{"compound": "α-WP2", "system": "(100) surface plane, 7.4 Å thin film", "method": "optB88-vdW", "WF [eV]": 5.0}
{"compound": "MnFePdNi", "space_group": "Ama2", "system": "(100) surface, 8.6 Å film", "method": "PBE", "WF [eV]": 4.5}
{"compound": "NbWS4", "space_group": "Pm, No. 6", "system": "sheet, 1-layer slab", "method": "LDA+SOC", "WF [eV]": 6.1}
{"compound": "rock-salt TiN", "space_group": "Fm-3m", "system": "(110) surface, 7.5 Å film", "experiment": "TiN (Fm-3m): work function = 3.75 eV", "method": "PBEsol", "WF [eV]": 3.0}
{"compound": "TiWAl4", "space_group": "Amm2", "system": "(010) surface, 7.7 Å film", "method": "PBE", "WF [eV]": 4.3}
{"compound": "Ti2N2ClBr", "system": "neutral Ti vacancy (site 2 of 2) in a sheet, 24-atom cell", "method": "PBE", "remark": "doubtful", "WF [eV]": 6.7}
{"compound": "W2GeSi3", "space_group": "Amm2, No. 38", "system": "(010) surface plane, 4.6 Å thin film", "method": "PBEsol", "WF [eV]": 4.7}
{"compound": "Ti2HfCN2", "space_group": "I4/mmm, No. 139", "system": "(110) surface plane, 8.9 Å thin film", "method": "PBEsol", "WF [eV]": 3.0}
{"compound": "tetragonal LaC2", "system": "(110) surface plane, 5.5 Å thin film", "method": "PBEsol", "WF [eV]": 2.3}
{"compound": "VSnS3Se", "space_group": "P21/m, No. 11", "system": "sheet, 2-layer-thick film", "method": "revPBE", "WF [eV]": 5.5}
{"compound": "Y2Ni2Ge", "space_group": "Immm, No. 71", "system": "(100) surface plane, 4.1 Å thin film", "method": "r2SCAN+rVV10", "WF [eV]": 3.3}
{"compound": "Au3CuSn4", "space_group": "C2/m, No. 12", "system": "(100) surface plane, 5.4 Å thin film", "method": "PBEsol", "WF [eV]": 4.6}
{"compound": "AuCd", "system": "(11-20) film, thickness of about 8 Å, with substitution of the outermost Cd by Li", "method": "PBE", "WF [eV]": 3.7}
{"compound": "MgSn", "space_group": "Pmmn, No. 59", "system": "(100) surface plane, 10.6 Å thin film", "method": "PBEsol", "WF [eV]": 3.8}
{"compound": "LaRhGe3", "space_group": "I4mm, No. 107", "system": "(100) surface plane, 8.9 Å thin film", "method": "PBE", "WF [eV]": 4.1}
{"compound": "CuSeS", "space_group": "Pca21, No. 29", "system": "(100) surface plane, 9.0 Å thin film", "method": "PBE", "WF [eV]": 5.1}